Calculated properties

With DFT-r2SCAN, we obtain for a neutral Mg vacancy in MgGa3 (Pm-3m) (32-atom cell) a mean outward NN displacement Δr around the defect of -0.098 Å and a greatest distance moved by any host atom of 0.098 Å.

Calculations on neutral Ru_Ta in Hf₃TaRu₂ intermetallic (P4/mmm) (24 atoms/cell) with DFT-PBEsol yield a mean outward NN displacement Δr around the defect of -0.032 Å and a greatest distance moved by any host atom of 0.062 Å.